Computed values

formula, system, method, d(Al–N) of the new bond in the product [Å]
"AlN(10-10), with one NH2 on each top Al and one H on each top N", "reaction N-AlMeCl* + NH2 → N-AlMe(NH2)* + Cl (ligand's substitution by a radical; following N-H* + AlMe2Cl → N-AlMeCl* + CH4; the grafted Al is bonded to one N and one NH2 of the surface), 0.93 nm² cell", r²SCAN+rVV10, 1.84